Simulation summary

When Ti₅WZn₄ (space group P4/mmm) is calculated with DFT (r2SCAN), the logarithmic derivative of the magnetic moment with respect to volume is 2.74 and the bulk modulus of elasticity is 127 GPa. When CuAuAl₂S₄ (space group I4̄2m) is calculated with r²SCAN+SOC, the VB spin splitting is 4 meV, the k-linear spin-splitting coefficient of the valence band is 0.17 eV Å, the conduction-band spin splitting is 0.00 meV and the conduction-band spin-splitting coefficient α is 0.08 eV Å. When CuZnGa₂ (space group P2₁/m) is calculated with DFT (r2SCAN), the nearest-neighbour bond length d(Cu–Zn) is 2.46 angstrom and the nearest-neighbour bond length d(Cu–Ga) is 2.50 angstrom. We ran r²SCAN+rVV10 on Au₂Cl₃ (space group Fdd2) and found that its calculated minimum direct energy gap is 0.39 eV and its calculated fundamental gap including spin–orbit effects is 0.17 eV. When Co4CuGa5 (space group P4/mmm) is calculated with DFT (r2SCAN), the bulk modulus B is 169 GPa. When RbPuCl₆ (space group P3̄1c) is calculated with r²SCAN+U, the electric field gradient Vzz at Rb is 0.61 ×10²¹ V/m², the electric field gradient asymmetry η at the rubidium nucleus is 0.00, the modulus of the rubidium nuclear quadrupole coupling e²Qq/h is 1.98 MHz, the highest NQR transition frequency for Rb is 0.989 MHz, the electric field gradient Vzz at Cl is 9.67 ×10²¹ V/m² and the electric field gradient asymmetry η at the chlorine nucleus is 0.11. When SrY2In2 (space group P4/mbm) is calculated with DFT (r2SCAN), the dNN(In–In) is 3.04 angstrom, the nearest-neighbour bond length d(Y–In) is 3.24 angstrom and the nearest-neighbour bond length d(Sr–In) is 3.49 angstrom. When NaRa₂PuO₆ (space group Fm3̄m) is calculated with r²SCAN+U, the enthalpy of formation is -2.73 eV/atom.